DFT results

crystal & symmetry & functional & remark & bulk modulus [GPa] \\
\hline
Pd4Zn2CdSn intermetallic & P4/mmm, #123 & GGA-PBEsol & - & 150 \\
V4Fe5CoAl2 intermetallic & I4/mmm, #139 & MACE-MPA-0 (machine-learned potential) & - & 162 \\
Mg2Y3Sn intermetallic & P-3m1, #164 & HSE & - & 52 \\
LiAgCl2 (lithium silver chloride) & I-42d, #122 & SevenNet-l3i5+D3(BJ) (machine-learned potential) & - & 27 \\
Sc2B2O4SeS & Cm, #8 & SevenNet-0 (machine-learned potential) & - & 57 \\
CaZn2In intermetallic & Fm-3m, #225 & GGA-PBEsol & - & 52 \\
MgCdZnSe3 (magnesium cadmium zinc selenide) & R3m, #160 & SevenNet-l3i5+D3(BJ) (machine-learned potential) & - & 51 \\
Bi3SbS4Br4 & P1, #1 & rVV10 & - & 26 \\
AlB2P2Sb & P3m1, #156 & GGA-PBEsol & - & 107 \\
VGeO4 & I-4, #82 & GGA-PBEsol & - & 17 \\
Ag2CdSnSe2S2 & Pm, #6 & GGA-PBEsol & - & 54 \\
BaInPdCd intermetallic & R3m, #160 & MACE-MPA-0 (machine-learned potential) & - & 33 \\
SrZnNBr & R-3m & GGA-PBEsol & - & 69 \\
In2PbI3Cl3 & P1, #1 & GGA-PBEsol & - & 9 \\
RbCs2As (rubidium cesium arsenide) & Fm-3m, #225 & SevenNet-l3i5 (machine-learned potential) & - & 10 \\
Sr2ZnO2I2 & C2/m, #12 & PET-MAD-S 1.6 (machine-learned potential) & - & 35 \\
Al5PAs4 & I-4m2, #119 & PET-OMAD-S (machine-learned potential) & - & 70 \\
Li2HfP2 (lithium hafnium phosphide) & P-3m1, #164 & GGA-PBEsol & - & 71 \\
Mg2Cd3Se2S3 & Cm, #8 & r²SCAN & - & 56 \\
ScRhSe (scandium rhodium selenide) & F-43m, #216 & MACE-MPA-0 (machine-learned potential) & - & 120 \\
Ag2HgPbTe4 (silver mercury lead telluride) & I-42m, #121 & GGA-PBEsol & - & 43 \\
SrIr3B2 (strontium iridium boride) & P6/mmm, #191 & GGA-PBEsol & - & 237 \\
PbTiSe3 & P-1 & PET-MAD-S 1.6 (machine-learned potential) & - & 28 \\
Ti3VC2N2 & R-3m, #166 & PET-OMat-S (machine-learned potential) & - & 258 \\
KNaMg2As2 (potassium sodium magnesium arsenide) & P4mm, #99 & GGA-PBEsol & - & 31 \\
SrLuSb (strontium lutetium antimonide) & I4/mmm, #139 & HSE & - & 44 \\
Cu2TeBr6 & R-3, #148 & rVV10 & - & 20 \\
Al4N2AsSb & Pmm2, #25 & PET-OMAD-S (machine-learned potential) & doubtful: it relaxed to a cell whose proportions differ from the given one's by over 8% & 85 \\
BaSrCu2P2 (barium strontium copper phosphide) & P-3m1, #164 & GGA-PBEsol & - & 71 \\
Zr2PdSi2 (zirconium palladium silicide) & P4/mbm, #127 & PET-OMat-S (machine-learned potential) & - & 142 \\
LiZnPtSn intermetallic & F-43m, #216 & DFT-LDA & - & 118 \\
MgScSn2 & P4/mmm & MACE-MPA-0 (machine-learned potential) & - & 57 \\